uranium plutonium sulfide (UPu2S6) in #71
functional: DFT-HSE06
calculated direct band gap: 0.50 eV

SrCuZn intermetallic in #12
functional: DFT-r2SCAN
plasma frequency: 4.21 eV
RMS Fermi velocity: 5.15 ×10⁵ m/s
ρλ: 16.0 ×10⁻¹⁶ Ω m²
minimum plasma energy ħω_p: 2.80 eV
largest principal value of ω_p: 4.89 eV
electrical resistivity times electron mean free path (ρ·λ) for transport along the best axis: 12.3 ×10⁻¹⁶ Ω m²

vanadium copper aluminum carbide (V4CuAlC2) in #187
functional: DFT-r2SCAN
volume-specific absorption cross-section σ_abs/V of a small sphere in H₂O (400–700 nm): 14 μm²/μm³
volume-specific absorption cross-section σ_abs/V of a small sphere in H₂O (700–1350 nm): 5.0 μm²/μm³

Ca3La3B5O15 in #186
functional: DFT-HSE06
calculated direct band gap: 6.54 eV
calculated SOC-corrected band gap: 6.48 eV

europium titanium vanadium oxide (EuTiV2O8) in #5
functional: DFT-r2SCAN
volume: 14.0 Å^3/atom

SrAlCmO4 in #107
functional: DFT-r2SCAN
n(Al 3p) per atom summed over filled states: 0.7
occupied Al 3p band center relative to the valence band maximum: -4.07 eV
per-atom curium 6d orbital population (occupied states): 1.2
ε_6d − E_VBM (Cm, occupied states): -2.69 eV
per-atom curium 5f orbital population (occupied states): 7.1
ε_5f − E_VBM (Cm, occupied states): -1.05 eV

Lu2Zn17 intermetallic in #166
functional: DFT-r2SCAN
NN Zn–Zn separation: 2.49 Å
NN Lu–Zn separation: 3.03 Å

lanthanum magnesium manganese nitride (LaMg2MnN4) in #31
functional: DFT-r2SCAN
electron mass parallel to the c-axis: 1.9 m_0
effective mass of electrons along the crystallographic a axis: 1.9 m_0
electron effective mass m_e* along the b direction: 2.8 m_0

MgSb2H2F14 in Pnma
functional: DFT-r2SCAN
n(F 2p) per atom summed over filled states: 5.6
occupied F 2p band center relative to the valence band maximum: -1.69 eV

TbSeI in Pmmn
functional: r2SCAN+rVV10
effective mass of electrons along the crystallographic a axis: 0.46 m_0
electron mass parallel to the c-axis: 1.2 m_0
electron effective mass m_e* along the b direction: 1.5 m_0

NiRuZnGa intermetallic in #47
functional: DFT-r2SCAN
EFG tensor eigenvalue V_zz for Ni: -1.92 ×10²¹ V/m²
electric field gradient asymmetry η at the nickel nucleus: 0.18
magnitude of the Ni quadrupole coupling constant: 7.50 MHz
maximum nickel nuclear quadrupole resonance (NQR) frequency: 3.77 MHz
EFG tensor eigenvalue V_zz for Ru: 2.01 ×10²¹ V/m²
electric field gradient asymmetry η at the ruthenium nucleus: 0.02

strontium vanadium oxide (Sr2V2O7) in #2
functional: DFT-r2SCAN
elastic constant C45: -4.3 GPa
elastic constant C46: -2.9 GPa
elastic constant C56: -0.8 GPa